[r2SCAN+D3(BJ)] AuLiCs2F6 (space group I4/mmm), shear strain of +2.25% between the [110] and [001] directions: lowest optical phonon at the zone centre (negative if imaginary) = 62.98 cm⁻¹, mean electronic relative permittivity = 2.616, long-wavelength refractive index (mean over directions) = 1.617
[r²SCAN] PtRhWV (space group Pmmm): lowest optical phonon at the zone centre (negative if imaginary) = 106.8 cm⁻¹
[PBEsol] IrCsSe2 (space group P-3m1): lowest optical phonon at the zone centre (negative if imaginary) = 53.79 cm⁻¹, mean electronic relative permittivity = 10.72, long-wavelength refractive index (mean over directions) = 3.274
[HSE06] PtTa (space group P4/nmm), +3% isotropic strain within the (100) plane: lowest optical phonon at the zone centre (negative if imaginary) = 108.5 cm⁻¹